First-principles data

* Sc5NiRh4 [P4/mmm]: r2SCAN wavelength (dip in reflectance) 440 nm, reflectance (dip in reflectance) 29 %
* Zn4CuSc [Pmma]: r2SCAN wavelength (dip in reflectance) 400 nm, reflectance (dip in reflectance) 52 %
* SnGa2In3Ba5 [P-6m2]: r2SCAN wavelength (dip in reflectance) 500 nm, reflectance (dip in reflectance) 48 %
* Nb4MoRu3 [Pmmm]: r2SCAN wavelength (dip in reflectance) 740 nm, reflectance (dip in reflectance) 58 %
* Pt4La2P3 [I-4m2]: r2SCAN wavelength (dip in reflectance) 560 nm, reflectance (dip in reflectance) 39 %
* Sn4CuRh2 [R-3m]: r2SCAN wavelength (dip in reflectance) 530 nm, reflectance (dip in reflectance) 51 %
* LaMgCuIn [F-43m]: r2SCAN wavelength (dip in reflectance) 480 nm, reflectance (dip in reflectance) 51 %
* Zr2Rh2Al [Immm]: r2SCAN wavelength (dip in reflectance) 490 nm, reflectance (dip in reflectance) 42 %
* GaBa2AsN [P2_1/m]: r2SCAN+rVV10 wavelength (dip in reflectance) 640 nm, reflectance (dip in reflectance) 25 %
* La6RuIr2Pd [R3]: r2SCAN wavelength (dip in reflectance) 560 nm, reflectance (dip in reflectance) 48 %
* Al2ZnCu9 [P4/mmm]: r2SCAN wavelength (dip in reflectance) 510 nm, reflectance (dip in reflectance) 41 %
* NiLaPN [P4/nmm]: r2SCAN wavelength (dip in reflectance) 640 nm, reflectance (dip in reflectance) 25 %